Calculated properties

YRh2Ge2 (I4/mmm) by GGA-PBE → formation energy -0.9 eV per atom
LiCo2CrO4 (P1) by r2SCAN+U → formation energy -1.8 eV per atom
K2NiPdF6 (R32) by r2SCAN+U → formation energy -2.4 eV per atom
LaIrI (P4/nmm) by r2SCAN+rVV10 → formation energy -1.1 eV per atom
orthorhombic Mn2B (Fddd) by r²SCAN → formation energy -0.3 eV per atom [expt.: Mn2B (tetragonal, I4/mcm): formation enthalpy = -91.6 kJ/mol (298 K)]
BaEuSi4 (I-4m2) by r²SCAN → formation energy -0.4 eV per atom
H2POI3 (Cm) by optB86b-vdW → formation energy -0.4 eV per atom
NaAu5 (P6/mmm) by r²SCAN → formation energy -0.2 eV per atom
Ba2Zn3Si2O9 (R3) by r²SCAN → formation energy -2.6 eV per atom
Zr2CCl2 (P-3m1), no spin by r2SCAN+rVV10 → formation energy -1.8 eV per atom
BeSiP2 (P-4m2) by r²SCAN → formation energy -0.4 eV per atom
BiFeO3 (P41) by r2SCAN+U → formation energy -1.5 eV per atom
PbMo6Se6S2 (P1) by r²SCAN → formation energy -0.7 eV per atom
KIr2Sb2 (I4/mmm) by r²SCAN → formation energy -0.4 eV per atom
Ag3TaS4 (Pmn21) by r²SCAN → formation energy -0.6 eV per atom
KSmTe2 (R-3m) by GGA-PBE → formation energy -1.4 eV per atom
Rb2FeVF6 (I4/mmm) by r²SCAN → formation energy -2.9 eV per atom
Sr2ZnSb2 (Ibam) by GGA-PBE → formation energy -0.8 eV per atom
Ba3Au2O4Br2 (I4/mmm) by rev-vdW-DF2 → formation energy -1.8 eV per atom
SrRh3Sn2 (P6/mmm) by r²SCAN → formation energy -0.6 eV per atom
BaIn2Se4 (I422) by r²SCAN → formation energy -1.2 eV per atom
gamma-CuBr (F-43m) by r2SCAN+rVV10 → formation energy -0.3 eV per atom [expt.: formation enthalpy = -104.6 kJ/mol, or -0.5421 eV/atom (298 K)]
MnAlB4 (P6/mmm) by r²SCAN → formation energy -0.2 eV per atom
Al2WO6 (P42/mnm) by GGA-PBE → formation energy -2.6 eV per atom